Calculations on indium diffusion by exchange with a vacancy in C1 Ti1 (space group Fm-3m, cubic) (substitutional on the C site, paired with V_C) with r²SCAN yield an In magnetic moment in the lowest-energy configuration of 0 μ_B, a defect-induced volume change upon relaxation, lowest-energy state of 18.4 Å3, a shortest In–Ti interatomic distance in the most stable configuration of 2.46 Å and a shortest In–C interatomic distance in the most stable configuration of 3.04 Å.